Simulation summary

Compound  Space group  Method  Theoretical band gap [eV]
La2Ru2Ga  C2/c  hybrid DFT (HSE06)  0.00